Formula  Symmetry  Case  Method  Result
HgMgSn$_{2}$Te$_{4}$  P2/m  neutral Sn vacancy (V$_\text{Sn}$) (site 2 of 2), calculated in a cell of 32 atoms  BLYP  density of states within about 0.4 eV of the Fermi energy 0.254 states/eV per atom
S$_{8}$SnZr$_{4}$  R$\bar{3}$m  neutral Zr interstitial (Zr$_\text{i}$), calculated in a cell of 26 atoms  GGA-PBEsol  density of states within about 0.4 eV of the Fermi energy 0.443 states/eV per atom
KNb$_{2}$O$_{6}$Sr  Cmmm  B-on-O substitution (B$_\text{O}$) (site 2 of 2), 1 in every 18 substituted  HSE  density of states within about 0.4 eV of the Fermi energy 0.068 states/eV per atom
GaIrV$_{6}$  Pm$\bar{3}$  neutral vanadium vacancy (Vac$_\text{V}$), calculated in a cell of 32 atoms  r²SCAN  density of states within about 0.4 eV of the Fermi energy 0.906 states/eV per atom
MgMnAu14  P4/mmm  neutral Au vacancy (site 2 of 5), 32-atom cell  r2SCAN+rVV10  density of states within about 0.4 eV of the Fermi energy 0.312 states/eV per atom; spin polarization near the Fermi level -7.98 %; total magnetic moment per cell 9.374 Bohr magnetons; largest local magnetic moment (spin contribution) 4.482 Bohr magnetons
AuCo$_{2}$Pd$_{9}$  P4/mmm  -  MS0  density of states within about 0.4 eV of the Fermi energy 1.182 states/eV per atom; spin polarization near the Fermi level -58.86 %; largest local magnetic moment (spin contribution) 2.326 Bohr magnetons
CN$_{2}$TiZr$_{2}$  P3m1  -  LDA  density of states within about 0.4 eV of the Fermi energy 0.320 states/eV per atom
Ag$_{4}$Ca$_{3}$Mg$_{7}$  C2/m  -  r2SCAN+SOC  density of states within about 0.4 eV of the Fermi energy 0.498 states/eV per atom